Calculated properties

| crystal | theory | remark | first-neighbour Mo distance at the step foot [Å] | Bader partial charge at the base of the step [e] | magnitude of the Hirshfeld-partitioned spin moment at the step foot [Bohr magnetons] |
|---|---|---|---|---|---|
| single silver adatom at a close-packed step of Mo(110) | r2SCAN+rVV10 | the slab's magnetism may be an artefact | 2.72 | -0.31 | 0.00 |